Simulation summary

formula, system, functional, remark, minimum energy thermochemically required for the reaction at 0 K [eV]
the gas-phase ion-pair formation e⁻ + ZnMe(tBu) → Zn(tBu)⁺ + CH3⁻ + e⁻, -, B2GP-PLYP-D3(BJ)//ωB97X-D3(BJ), not checked against measurements, 9.45
gas-phase dissociative electron attachment e⁻ + Ta(NtBu)H → TaH⁻ + NtBu, -, B2GP-PLYP-D3(BJ)//ωB97X-D3(BJ), not checked against measurements; a ground state's spin is unsure; lacks the spin-orbit correction, 5.73
gas-phase ion-pair formation e⁻ + Hguan → guan⁺ (rearranged) + H⁻ + e⁻, "parent molecule: N,N'-diisopropyl-N'',N''-dimethylguanidine, guan: the neutral radical of the N,N'-diisopropyl-2-dimethylamidoguanidinato ligand", r²SCAN-D4//ωB97X-D3(BJ), not checked against measurements, 8.76
the gas-phase dissociative electron attachment e⁻ + FeOCl → FeCl + O⁻, -, ωB97M-V//ωB97X-D3(BJ), "not checked against measurements; unsure, as CCSD(T) disagrees; a ground state's spin is unsure", 2.96
the gas-phase dissociative electron attachment e⁻ + SnH2(iPr) → SnH2⁻ + iPr, -, B2GP-PLYP-D3(BJ)//ωB97X-D3(BJ), not checked against measurements, 0.28
gas-phase dissociative electron attachment e⁻ + MnMe(CO)3 → Mn(CO)3 + CH3⁻, -, B2GP-PLYP-D3(BJ)//ωB97X-D3(BJ), not checked against measurements; the double hybrid and the other functionals disagree; a ground state's spin is unsure; spin-contaminated, 3.04
gas-phase dissociative ionization e⁻ + BBr3(SMe2) → BBr3 + Me2S⁺ + 2 e⁻, -, ωB97M-V//ωB97X-D3(BJ), not checked against measurements, 9.39
reaction Fe(CO)3(OH2)(g) + e⁻ → Fe(CO)3(g) + H2O⁺(g) + 2e⁻, -, r²SCAN-D4//ωB97X-D3(BJ), not checked against measurements, 13.22
"e + GeCl3(OAc) → Cl + GeCl2(OAc)+ + 2e (dissociative ionization, gas phase)", -, r²SCAN-D4//ωB97X-D3(BJ), not checked against measurements, 10.92
gas-phase ion-pair formation e⁻ + AlH(OMe)2 → AlH(OMe)⁺ + OCH3⁻ + e⁻, -, ωB97M-V//ωB97X-D3(BJ), not checked against measurements, 10.19
gas-phase ion-pair formation e⁻ + Sn(O)Me2 → Sn(O)Me⁺ (rearranged) + CH3⁻ + e⁻, -, r²SCAN-D4//ωB97X-D3(BJ), not checked against measurements, 7.73
the gas-phase dissociative ionization e⁻ + W(NtBu) → W + NtBu⁺ (rearranged) + 2 e⁻, -, PBE0-D3(BJ)//ωB97X-D3(BJ), not checked against measurements; a ground state's spin is unsure, 10.89
gas-phase dissociative ionization e⁻ + MoMeCl4 → MoCl4⁺ + CH3 + 2 e⁻, -, PBE0-D3(BJ)//ωB97X-D3(BJ), not checked against measurements, 9.76
SbF2 + O⁻ channel of DEA to gaseous SbOF2, -, r²SCAN-D4//ωB97X-D3(BJ), not checked against measurements, 1.85
gas-phase dissociative electron attachment e⁻ + CuCp(PMe3) → Cu(PMe3)⁻ (as loosely held pieces) + Cp, -, PBE0-D3(BJ)//ωB97X-D3(BJ), not checked against measurements, 3.06
gas-phase dissociative electron attachment e⁻ + AsMe2(SMe) → AsMe2 + SMe⁻, -, ωB97M-V//ωB97X-D3(BJ), not checked against measurements, 0.79
gas-phase ion-pair formation e⁻ + AsCl2(NHMe) → AsCl(NHMe)⁺ + Cl⁻ + e⁻, -, PBE0-D3(BJ)//ωB97X-D3(BJ), not checked against measurements, 6.89
gas-phase dissociative electron attachment e⁻ + GeMe2(vinyl) → GeMe2⁻ + C2H3, -, B2GP-PLYP-D3(BJ)//ωB97X-D3(BJ), not checked against measurements, 2.01
the gas-phase dissociative ionization e⁻ + V(iPr)Cl3 → VCl3 + iPr⁺ + 2 e⁻, -, r²SCAN-D4//ωB97X-D3(BJ), not checked against measurements, 9.19
GeF(OH)2 + F⁻ channel of DEA to gaseous GeF2(OH)2, -, B2GP-PLYP-D3(BJ)//ωB97X-D3(BJ), not checked against measurements, 2.06
the gas-phase dissociative electron attachment e⁻ + Sc(vinyl)Cl2 → Sc(vinyl)Cl⁻ + Cl, -, r²SCAN-D4//ωB97X-D3(BJ), not checked against measurements, 4.41
gas-phase dissociative electron attachment e⁻ + 4-NCC6H4NH2 → C6H6N⁻ (SMILES Nc1cc[c]cc1) + CN, parent molecule: 4-aminobenzonitrile, B2GP-PLYP-D3(BJ)//ωB97X-D3(BJ), not checked against measurements, 5.16
reaction C2F5Cl(g) + e⁻ → CF2Cl(g) + CF3⁺(g) + 2e⁻, parent molecule: chloropentafluoroethane, r²SCAN-D4//ωB97X-D3(BJ), -, 12.71
gas-phase dissociative electron attachment e⁻ + PH2(OSiMe3) → PH(OSiMe3)⁻ + H, -, CCSD(T)//ωB97X-D3(BJ), not checked against measurements, 2.31